Simulation summary

PBEsol gives YScAu<sub>2</sub>Ga<sub>2</sub> (P-3m1, No. 164) a density of states within about 0.2 eV of the Fermi level of 0.440 states/eV per atom, a shear modulus (Hill average) of 57.01 GPa, a Young's modulus (Hill average) of 145.1 GPa, an elastic constant C11 of 230.9 GPa, an elastic constant C12 of 97.37 GPa and an elastic constant C13 of 52.83 GPa.

PBEsol gives CaMgS2 (P4/mmm) a lowest optical phonon at the zone centre (negative if imaginary) of 113.9 cm⁻¹, a mean electronic relative permittivity of 5.565, a long-wavelength refractive index (mean over directions) of 2.359 and a birefringence (extraordinary less ordinary index) of -0.007.

PET-OMat-S (machine-learned potential) gives Ca<sub>3</sub>STe<sub>2</sub> (I4/mmm, No. 139) a formation energy of -1.76 eV per atom.

HSEsol gives SrIn<sub>2</sub>Ag<sub>3</sub> (P6/mmm, No. 191) a density of states within about 0.2 eV of the Fermi level of 0.425 states/eV per atom.

PET-MAD-S 1.6 (machine-learned potential) gives Li<sub>2</sub>AlBSe<sub>4</sub> (I-4, No. 82) a volume of 20.6 Å³ per atom.

HISS gives YZnGa<sub>5</sub> (P4/mmm, No. 123) a volume of 18.9 Å³ per atom.

PBEsol predicts that ScCoIr<sub>2</sub>B<sub>2</sub> (Cccm, No. 66) has a volume of 11.9 Å³ per atom.

PET-OMat-S (machine-learned potential) predicts that Be<sub>3</sub>CdZn<sub>2</sub>Te<sub>6</sub> (P3m1, No. 156) has a bulk modulus of 46 GPa.